Computed values

Within optB86b-vdW, a free-standing 2D crystal of TaWSe4 (Pmma) (1 layer) (remark: doubtful: it includes the strain energy of another functional's geometry) is found to have a ΔEf of -0.6 eV per atom.
A neutral B-on-Ru antisite in Mg3Ru3Ga2B (P-62m) (27-atom cell) was studied in HSE03, where its density of states within about 0.4 eV of the Fermi energy equals 0.257 states/eV per atom.